DFT results

formula & symmetry & system & method & remark & result \\
\hline
Al atom adsorbed on the surface of a freestanding 1T-PtSe2 monolayer & - & - & rev-vdW-DF2 & depends on the cell's size; the same atoms are lower as another defect; not checked against measurements & binding energy of the free neutral atom to the sheet (positive if bound) 2.34 eV \\
m-zirconium dioxide & - & H(i)-N(O) pair, most stable geometry for each charge state & r2SCAN meta-GGA & the pair may not be bound; its two charges lie on unlike sites or axes; not checked against measurements & (0/2−) defect level above the top of the valence band 3.71 eV; dε(0/-2)/dP, referenced to the VBM 23 meV/GPa; ∂(E_CBM − ε(0/-2))/∂P -22 meV/GPa \\
a-InGaZnO4 model prepared by cooling at 270 K/ps & - & Zn atom (bonded to 4 O; to 5 O without the defect; 2.31 Å from the defect) at an O vacancy holding one H (charge +1; as H on metal; the missing O was bonded to 1 In and 3 Zn; nearest metals Zn at 1.9 Å, Zn at 1.9 Å, Zn at 2.3 Å, In at 2.4 Å and Ga at 3.6 Å) & r2SCAN meta-GGA & such values missed their lab check; a learned potential made the glass & QCC C_Q for Zn-67 32.0 MHz; quadrupole asymmetry parameter η 0.68 \\
single Ir adatom on Ta(110) with both in-plane lattice constants reduced by 3% & - & - & r2SCAN+rVV10 & this method missed its lab check on metal adatoms & ΔE_ads from the free atom (negative = exothermic) -8.411 eV \\
Cu3Au-type Pt3Zn & - & geometry optimized at the r²SCAN level & r2SCAN meta-GGA & - & ballistic-limit conductance per cross-sectional area, current crossing the (001) plane 1.11 ×10¹⁵ S/m²; ballistic-limit conductance per cross-sectional area, current crossing the (110) plane 1.12 ×10¹⁵ S/m²; ballistic-limit conductance per cross-sectional area, current crossing the (111) plane 1.13 ×10¹⁵ S/m² \\
gas-phase reaction V(NEt2)4 + H2O → V(NEt2)3(OH) + HNEt2 & - & - & r2SCAN-D4//PBE0-D3(BJ) & not checked against measurements & heat of reaction at 298 K (ΔH, negative if exothermic) -38.5 kJ mol⁻¹ \\
the aqueous oxidation of the Si-Ge bond of Si(GeH3)(OH)2-GeH3 (a cluster model of SiGe) by H2O2 & - & 3 further explicit waters, etchant at 1 mol/L, multistep oxidation & ωB97M-V/SMD//B3LYP-D4 & this method missed its lab check & electronic energy of the reactant complex relative to the isolated reactants -42.6 kJ mol⁻¹; electronic energy ΔE of transition state 1 (hydrogen transfer and Si–O bond formation) referenced to the free reactants 15.6 kJ mol⁻¹; Eel(adduct intermediate) − Eel(separated reactants) 9.9 kJ mol⁻¹; electronic energy of the second transition state relative to the separated reactants (Ge-O forms, Si-Ge breaks, O-O breaks and 2 H transfers) 35.3 kJ/mol; Eel(product complex) − Eel(separated reactants) -518.5 kJ mol⁻¹ \\
gas-phase reaction MoCp2 + HOSiH2OSiH2OH → MoH(OSiH2OSiH2OH)Cp2 & - & second reactant: a molecular model of a pair of neighbouring silanols; surface modeled: silica & ωB97X-D3(BJ) & - & H–O distance in the product (broken bond) 2.44 Å; Mayer bond order between the formerly bonded H and O atoms in the product 0.00; length of the newly formed Mo–H bond in the product 1.66 Å; Mayer bond order of the new Mo-H bond in the product 0.82; length of the newly formed Mo–O bond in the product 2.07 Å; Mayer bond order of the new Mo-O bond in the product 0.56 \\
Si monovacancy on the Si termination of MnP-type PdSi(100) & - & unreconstructed surface & r2SCAN meta-GGA & not checked against measurements; another, rearranged cut of this plane is lower; this ideal face wouldn't be stable in equilibrium & ν0 along [010] from the Vineyard formula 1.1 THz; size of the imaginary frequency along the reaction coordinate at the transition state, migration along [010] 1.1 THz \\
bare W(100) surface & - & one impact of a neutral 8 eV He atom, incident along the normal, on a line that passes 1.19 Å from W at the top and 1.11 Å from W 1.5 Å below the top, slab at 0 K & r2SCAN molecular dynamics & not checked against measurements; one trajectory, not a mean & N_broken (slab bonds, final) 0.00 \\
near-interface oxygen vacancy in a-Al2O3/a-InGaZnO4 & - & 2.5 Å from interface 2 on the amorphous InGaZnO4 side & TASK & one site in one model; shallow levels aren't counted; a nearby site is lower; a lower state of another sort isn't counted; a lower structure may be missing & equilibrium charge state for EF = E_VBM of a-InGaZnO4 2 e; defect charge state with the Fermi level at the conduction band edge of amorphous InGaZnO4 0.00 e \\
benzene adsorbed on bare Ru(0001) & - & undissociated, 0.99 molecules/nm² & r2SCAN+rVV10 & - & net QTAIM charge of the adsorbate -0.39 e; work function change upon adsorption -1.04 eV \\
the gas-phase silylation IrCl(CO)3 + Si2H6 → Ir(SiH3)(CO)3 + SiH3Cl & - & - & PW6B95-D3(BJ)//ωB97X-D3(BJ) & not checked against measurements & heat of reaction ΔH at 298 K -54.2 kJ mol⁻¹ \\
SiO2 (silica) & P3121, No. 152 & α-quartz type, relaxed shear deformation along [-12-10] on (0001) & DFT (PBEsol) & not checked against measurements; the structure may change to another form before the highest stress; the functionals may not fail in the same way; the indices depend on the axes' setting, which may be turned 180° about c from the usual one; in r2SCAN an instability sets in before the peak & γ_eng at τ_peak 24.5 % \\
HfBeSi & P63/mmc & r2SCAN structure & PBEsol + Boltzmann transport with a constant mean free path & not checked against measurements & orbital MR (B ⊥ I, Bλ = 100 T nm, three-axis average) 8.4 %; orbital MR (B ⊥ I, Bλ = 1000 T nm, three-axis average) 170 %; orbital Δρ/ρ (B ∥ I, three-axis average, Bℓ = 100 T nm) 5.6 %; orbital Δρ/ρ (B ∥ I, three-axis average, Bℓ = 1000 T nm) 63 % \\
HF adsorbed on the β-Si3N4(0001) surface bearing 6.0 Cl and 6.0 NH groups per nm² & - & undissociated, 0.67 molecules/nm² & r2SCAN+rVV10 & at best metastable, as a reacted form is lower in r2SCAN+rVV10 & net QTAIM charge of the adsorbate -0.03 e; E_vac(after adsorption) − E_vac(before adsorption) 0.25 eV \\